LAK on r2SCAN geometries run on amorphous phase of In-Ga-Zn-O with 1:3:6 cation stoichiometry, Zn atom (neighbours O at 1.95, 1.97, 1.98, 2.16 and 2.34 Å; nearest metal Ga at 2.88 Å; 4.8 Å from the defect) at an O vacancy (charge +1; the missing O was bonded to 1 In, 1 Ga and 1 Zn; nearest metals Ga at 2.1 Å, In at 2.1 Å, Zn at 2.5 Å, Zn at 3.2 Å and Ga at 3.4 Å) (remark: a learned potential made the glass; this form is never the stable one in HSE06) finished: s-orbital spin population in the atom's PAW sphere = 0.004 electrons, p spin population ρ_p inside the atom's PAW sphere = 0.002 electrons, spin-up minus spin-down d occupation in the atom's PAW sphere = 0.000 electrons